compound & symmetry & system & measured & functional & result \\
\hline
Nb$_3$Ta$_3$C$_2$N$_4$ & Pmm2 & superlattice with a 1 + 1 repeat & - & GGA-PBEsol & ρ 11.51 g/cm3; mean nearest-neighbour distance 2.208 angstrom; lattice parameter a 2.963 angstrom; lattice parameter b 8.562 angstrom; c 5.130 angstrom; mean separation ⟨d⟩ between niobium and its 6 closest neighbors 2.235 angstrom \\
GaInAsP & Pmm2 & - & - & GGA-PBEsol & ρ 5.034 g/cm3; mean nearest-neighbour distance 2.450 angstrom; lattice parameter a 4.052 angstrom; lattice parameter b 4.080 angstrom; c 5.796 angstrom; mean separation ⟨d⟩ between gallium and its 4 closest neighbors 2.430 angstrom \\
Al$_2$SbAs & P$\bar{4}$m2 & superlattice with a 3 + 3 repeat & - & GGA-PBE & ρ 3.890 g/cm3; mean nearest-neighbour distance 2.580 angstrom; lattice parameter a 4.236 angstrom; c 17.89 angstrom; mean separation ⟨d⟩ between arsenic and its 4 closest neighbors 2.523 angstrom; mean separation ⟨d⟩ between antimony and its 4 closest neighbors 2.660 angstrom \\
NbZrN$_2$ & C2/m & - & - & r²SCAN & ρ 7.779 g/cm3; mean nearest-neighbour distance 2.230 angstrom; lattice parameter a 12.26 angstrom; lattice parameter b 3.073 angstrom; c 5.335 angstrom; angle β between the conventional lattice vectors a and c 115.7 deg \\
MgZnSi2O6 & P2/m & 2 + 2 superlattice & - & GGA-PBE & ρ 4.090 g/cm3; mean nearest-neighbour distance 1.773 angstrom; lattice parameter a 5.898 angstrom; lattice parameter b 2.862 angstrom; c 11.91 angstrom; angle β between the conventional lattice vectors a and c 102.4 deg \\
Cu & Fm-3m & - & density = 8.94 g/cm³ (fcc), a = 3.61 Å (fcc, 298 K) & GGA-PBEsol & ρ 9.306 g/cm3; mean nearest-neighbour distance 2.522 angstrom; lattice parameter a 3.566 angstrom; mean separation ⟨d⟩ between copper and its 12 closest neighbors 2.522 angstrom \\
Be8Cu2MgCd & P-4m2 & 1 + 1 superlattice & - & GGA-PBE & ρ 4.485 g/cm3; mean nearest-neighbour distance 2.317 angstrom; lattice parameter a 4.433 angstrom; c 6.328 angstrom; mean separation ⟨d⟩ between cadmium and its 16 closest neighbors 2.654 angstrom; mean separation ⟨d⟩ between magnesium and its 16 closest neighbors 2.623 angstrom \\
Nb$_2$TiTaC$_2$ & P3m1 & superlattice with a 2 + 2 repeat & - & GGA-PBE & ρ 8.782 g/cm3; mean nearest-neighbour distance 2.176 angstrom; lattice parameter a 3.109 angstrom; c 19.81 angstrom; mean separation ⟨d⟩ between tantalum and its 3 closest neighbors 2.189 angstrom; mean separation ⟨d⟩ between titanium and its 3 closest neighbors 2.150 angstrom \\
Sc2InN3 & P3m1 & - & - & GGA-PBEsol & ρ 4.667 g/cm3; mean nearest-neighbour distance 2.100 angstrom; lattice parameter a 3.471 angstrom; c 8.416 angstrom; mean separation ⟨d⟩ between scandium and its 4 closest neighbors 2.101 angstrom \\
In$_2$AlGaAs$_2$Bi$_2$ & Pmm2 & superlattice with a 1 + 1 repeat & - & GGA-PBEsol & ρ 6.237 g/cm3; mean nearest-neighbour distance 2.611 angstrom; lattice parameter a 4.334 angstrom; lattice parameter b 4.413 angstrom; c 12.45 angstrom; mean separation ⟨d⟩ between aluminum and its 4 closest neighbors 2.621 angstrom \\
InAlP2 & P-4m2 & - & - & GGA-PBEsol & ρ 3.725 g/cm3; mean nearest-neighbour distance 2.419 angstrom; lattice parameter a 4.005 angstrom; c 5.662 angstrom; mean separation ⟨d⟩ between aluminum and its 4 closest neighbors 2.383 angstrom \\
AuBiNCl & R3m & - & - & rVV10 & ρ 8.589 g/cm3; mean nearest-neighbour distance 2.354 angstrom; lattice parameter a 3.575 angstrom; c 23.86 angstrom; mean separation ⟨d⟩ between nitrogen and its 4 closest neighbors 2.190 angstrom \\
TiTaZr$_2$Si$_4$ & Pm & superlattice with a 2 + 2 repeat & - & GGA-PBE & ρ 6.622 g/cm3; mean nearest-neighbour distance 2.549 angstrom; lattice parameter a 6.762 angstrom; lattice parameter b 3.749 angstrom; c 10.36 angstrom; angle β between the conventional lattice vectors a and c 90.03 deg \\
In$_2$CuAgSe$_2$S$_2$ & P$\bar{4}$ & superlattice with a 2 + 2 repeat & - & GGA-PBE & ρ 5.142 g/cm3; mean nearest-neighbour distance 2.453 angstrom; lattice parameter a 5.854 angstrom; c 11.74 angstrom; mean separation ⟨d⟩ between selenium and its 4 closest neighbors 2.597 angstrom; mean separation ⟨d⟩ between sulfur and its 4 closest neighbors 2.489 angstrom \\
NbHfCN & R3m & superlattice with a 2 + 2 repeat & - & r²SCAN & ρ 10.78 g/cm3; mean nearest-neighbour distance 2.224 angstrom; lattice parameter a 3.189 angstrom; c 31.20 angstrom; mean separation ⟨d⟩ between hafnium and its 6 closest neighbors 2.254 angstrom; mean separation ⟨d⟩ between niobium and its 6 closest neighbors 2.256 angstrom \\
AlScLa$_2$O$_6$ & P4/mmm & superlattice with a 2 + 2 repeat & - & r²SCAN & ρ 6.125 g/cm3; mean nearest-neighbour distance 2.091 angstrom; lattice parameter a 3.945 angstrom; c 15.53 angstrom; mean separation ⟨d⟩ between aluminum and its 6 closest neighbors 1.923 angstrom; mean separation ⟨d⟩ between scandium and its 6 closest neighbors 2.001 angstrom \\
AlAg & P4/mmm & 1 + 1 superlattice & - & GGA-PBE & ρ 6.588 g/cm3; mean nearest-neighbour distance 2.880 angstrom; lattice parameter a 2.898 angstrom; c 4.046 angstrom; mean separation ⟨d⟩ between aluminum and its 12 closest neighbors 2.886 angstrom; mean separation ⟨d⟩ between silver and its 12 closest neighbors 2.886 angstrom \\
WFe & P4/mmm & superlattice with a 3 + 3 repeat & - & GGA-PBEsol & ρ 14.85 g/cm3; mean nearest-neighbour distance 2.567 angstrom; lattice parameter a 3.049 angstrom; c 8.650 angstrom; mean separation ⟨d⟩ between tungsten and its 8 closest neighbors 2.652 angstrom; mean separation ⟨d⟩ between iron and its 8 closest neighbors 2.539 angstrom \\
VWO$_4$ & Pnc2 & - & - & r²SCAN & ρ 7.658 g/cm3; mean nearest-neighbour distance 1.947 angstrom; lattice parameter a 5.053 angstrom; lattice parameter b 4.562 angstrom; c 5.622 angstrom; mean separation ⟨d⟩ between tungsten and its 6 closest neighbors 1.957 angstrom \\
SnAg$_4$Li$_2$Ge & P4/nmm & superlattice with a 2 + 2 repeat & - & GGA-PBEsol & ρ 7.961 g/cm3; mean nearest-neighbour distance 2.767 angstrom; lattice parameter a 4.553 angstrom; c 12.82 angstrom; mean separation ⟨d⟩ between tin and its 8 closest neighbors 2.833 angstrom; mean separation ⟨d⟩ between germanium and its 8 closest neighbors 2.735 angstrom \\
AlBSb$_2$ & P$\bar{4}$m2 & - & - & r²SCAN & ρ 4.933 g/cm3; mean nearest-neighbour distance 2.432 angstrom; lattice parameter a 4.008 angstrom; c 5.895 angstrom; mean separation ⟨d⟩ between aluminum and its 4 closest neighbors 2.615 angstrom \\
GaAlAs$_2$ & P3m1 & superlattice with a 1 + 1 repeat & - & GGA-PBEsol & ρ 4.488 g/cm3; mean nearest-neighbour distance 2.453 angstrom; lattice parameter a 4.000 angstrom; c 6.585 angstrom; mean separation ⟨d⟩ between gallium and its 4 closest neighbors 2.456 angstrom; mean separation ⟨d⟩ between aluminum and its 4 closest neighbors 2.456 angstrom \\
TiSiGe$_2$ & P$\bar{4}$m2 & superlattice with a 2 + 2 repeat & - & GGA-PBE & ρ 3.892 g/cm3; mean nearest-neighbour distance 2.459 angstrom; lattice parameter a 3.984 angstrom; c 11.90 angstrom; mean separation ⟨d⟩ between silicon and its 4 closest neighbors 2.434 angstrom; mean separation ⟨d⟩ between titanium and its 4 closest neighbors 2.539 angstrom \\
Al$_2$AsP & P3m1 & superlattice with a 3 + 3 repeat & - & GGA-PBEsol & ρ 3.056 g/cm3; mean nearest-neighbour distance 2.404 angstrom; lattice parameter a 3.937 angstrom; c 19.41 angstrom; mean separation ⟨d⟩ between phosphorus and its 4 closest neighbors 2.393 angstrom; mean separation ⟨d⟩ between arsenic and its 4 closest neighbors 2.440 angstrom \\